First-principles data

- SiH3N(CH3)2* dissociation to N(CH3)2* and SiH3* on the Si-terminated TaSi2(10-12) surface at a precoverage of 17.7 Ta nm⁻², 1.53 nm² cell: harmonic transition-state theory on r2SCAN+rVV10//rev-vdW-DF2 (remark: the same calculation in rev-vdW-DF2 missed its lab check on clean surfaces' barriers; the layer has a lower arrangement that the search missed; may be too fast, as any rise to the separated fragments isn't counted; further bonds break past the saddle) log10 of the reactive sticking coefficient at 300 °C 0.0
- H2O* → OH* + H* on Ru(0001) precovered with 1.3 cod nm⁻², 1.59 nm² cell, cod: 1,5-cyclooctadiene: harmonic transition-state theory on r2SCAN+rVV10//rev-vdW-DF2 (remark: the same calculation in rev-vdW-DF2 missed its lab check on clean surfaces' barriers; any barrier to entering the layer is left out) log₁₀ of the reaction probability per gas-surface collision at 300 °C, without blocking by the layer -2.2
- SiHCl3* → SiHCl2* + Cl*, Ni/Si-terminated NiSi(111), 0.6 iPr-dad nm⁻² precoverage, 1.54 nm² cell, iPr-dad: 1,4-diisopropyl-1,4-diazabutadiene: harmonic transition-state theory on RPBE//rev-vdW-DF2 (remark: the path may rise further; any barrier to entering the layer is left out; only an estimate, as no saddle converged) log₁₀ of the reaction probability per gas-surface collision at 300 °C, without blocking by the layer -10.5
- Co(CO)3(NO)* dissociation to Co(CO)2(NO)* and CO* on the Si-terminated CoSi2(111) surface at a precoverage of 5.4 Co nm⁻², 1.12 nm² cell: harmonic transition-state theory on optB88-vdW//rev-vdW-DF2 (remark: the same calculation in rev-vdW-DF2 missed its lab check on clean surfaces' barriers; no saddle was found on the path; may be too fast, as any rise to the separated fragments isn't counted) log10 of the reactive sticking coefficient at 300 °C 0.0
- elementary step NbBr5* → NbBr4* + Br* on the Si-terminated (10-12) surface of NbSi2 at a preadsorbed Si coverage of 13.7 nm⁻², 1.53 nm² cell: harmonic transition-state theory on rev-vdW-DF2 (remark: this method missed its lab check on clean surfaces' barriers; the layer has a lower arrangement that the search missed; the barrier may be too high, as the path starts above the reactants' lowest state; the surface itself rearranges; may be too fast, as any rise to the separated fragments isn't counted) log10 of the reactive sticking coefficient at 300 °C 0.0
- decomposition of CH3OH* to CH3O* + H* over Rh(111) in the presence of coadsorbed cyclopentadienyl (Cp) at 1.9 nm⁻², 1.57 nm² cell: harmonic transition-state theory on r2SCAN+rVV10//rev-vdW-DF2 (remark: the same calculation in rev-vdW-DF2 missed its lab check on clean surfaces' barriers; any barrier to entering the layer is left out; the slab's lower magnetic state isn't used) log₁₀ of the reaction probability per gas-surface collision at 300 °C, without blocking by the layer -2.4
- elementary step AlI3* → AlI2* + I* on RhAl(110) (Al/Rh termination, Cl precoverage 5.9 nm⁻²), 1.01 nm² cell: harmonic transition-state theory on optB88-vdW//rev-vdW-DF2 (remark: the same calculation in rev-vdW-DF2 missed its lab check on clean surfaces' barriers; the saddle has no imaginary mode on a rigid slab; may be too fast, as any rise to the separated fragments isn't counted) log₁₀ of the reaction probability per gas-surface collision at 300 °C, without blocking by the layer 0.0
- Al(CH3)2Cl(ads) → Al(CH3)2(ads) + Cl(ads) over Cl-precovered (7.8 per nm²) Al/Ir-terminated IrAl(110), 1.02 nm² cell: harmonic transition-state theory on r2SCAN+rVV10//rev-vdW-DF2 (remark: the same calculation in rev-vdW-DF2 missed its lab check on clean surfaces' barriers; the layer rearranges into a higher form than its reference, and a lower one may exist; no saddle was found on the path; may be too fast, as any rise to the separated fragments isn't counted) log₁₀ of the reaction probability per gas-surface collision at 300 °C, without blocking by the layer -20.1
- reaction Mo(acac)3* → Mo(acac)2* + acac* on Mo(110) predosed with 4.6 CH3 per nm², 1.75 nm² cell, acac: acetylacetonate: harmonic transition-state theory on RPBE//rev-vdW-DF2 (remark: any barrier to entering the layer is left out; may be too fast, as any rise to the separated fragments isn't counted) log₁₀ of the reaction probability per gas-surface collision at 300 °C, without blocking by the layer -42.1
- HCOOH* → HCO* + OH* step on acac-precovered Ir(111) (1.9 acac nm⁻²), 1.61 nm² cell, acac: acetylacetonate: harmonic transition-state theory on rev-vdW-DF2 (remark: this method missed its lab check on clean surfaces' barriers; any barrier to entering the layer is left out) log₁₀ of the reaction probability per gas-surface collision at 300 °C, without blocking by the layer -1.1
- Al(N(CH3)2)2(Cp)* → Al(N(CH3)2)(Cp)* + N(CH3)2* on the Al/Ru-terminated RuAl(110) surface: harmonic transition-state theory on r2SCAN+rVV10//rev-vdW-DF2 (remark: the same calculation in rev-vdW-DF2 missed its lab check on barriers; the slab's lower magnetic state isn't used) log10 of the reactive sticking coefficient at 300 °C 0.0
- SiHCl3* → SiCl3* + H* on Si-terminated tetragonal WSi2(112) with 14.5 preadsorbed Si atoms/nm², 1.24 nm² cell: harmonic transition-state theory on RPBE//rev-vdW-DF2 (remark: the search may have missed a lower arrangement of the layer) log10 of the reactive sticking coefficient at 300 °C -11.2
- reaction CoCp2* → Co(cyclo[CCHCHCHCH])(Cp)* + H* on Co/Si-terminated CoSi(100) precovered with 1.9 (Cp) per nm², 1.56 nm² cell: harmonic transition-state theory on RPBE//rev-vdW-DF2 (remark: any barrier to entering the layer is left out; may be too fast, as any rise to the separated fragments isn't counted) log₁₀ of the reaction probability per gas-surface collision at 300 °C, without blocking by the layer -10.1
- Pt(CH3)2(CO)2* scission to Pt(CH2)(CH3)(CO)2* + H* on Si-terminated PtSi (011) (axis convention b < a < c) precovered by 5.7 I nm⁻², 1.58 nm² cell: harmonic transition-state theory on RPBE//rev-vdW-DF2 (remark: the surface itself rearranges; may be too fast, as any rise to the separated fragments isn't counted) log₁₀ of the reaction probability per gas-surface collision at 300 °C, without blocking by the layer -38.8
- reaction Ni(CH2CHCH2)(Cp)* → Ni(CH2CCH2)(Cp)* + H* on Si-terminated NiSi2(111) precovered with 5.2 CH3 per nm², 1.15 nm² cell: harmonic transition-state theory on RPBE//rev-vdW-DF2 (remark: DFT didn't follow the whole path; may be too fast, as any rise to the separated fragments isn't counted) log₁₀ of the reaction probability per gas-surface collision at 300 °C, without blocking by the layer -34.1
- reaction AlH3(N(CH3)3)* → AlH3* + N(CH3)3* on Al-terminated γ-TiAl(110) precovered with 3.7 N(CH3)2 per nm², 1.37 nm² cell: harmonic transition-state theory on rev-vdW-DF2 (remark: this method missed its lab check on clean surfaces' barriers; the barrier may be far too high, as the path may not begin at the reactant's lowest pose; the layer rearranges into a higher form than its reference, and a lower one may exist; the barrier may be far too high, as the top wasn't joined to the reactant; no saddle, as the path falls straight to the products; may be too fast, as any rise to the separated fragments isn't counted) log₁₀ of the reaction probability per gas-surface collision at 300 °C, without blocking by the layer -0.1